According to r2SCAN, Ca3Ag6Sn5 (Immm, No. 71) (remark: metallic, and in good metals electrons carry most of the heat) has a bulk over shear modulus of 2.36, a longitudinal sound speed of 3.79 km/s, a transverse sound speed of 1.97 km/s, a mean sound speed of 2.21 km/s, a Debye temperature of 230 K and a minimum lattice thermal conductivity of 0.53 W/(m K). According to r²SCAN+U, BaEu2NiO5 (Immm, No. 71) has a bulk over shear modulus of 2.03, a longitudinal sound speed of 5.41 km/s, a transverse sound speed of 2.95 km/s, a mean sound speed of 3.29 km/s, a Debye temperature of 404 K and a minimum lattice thermal conductivity of 1.1 W/(m K).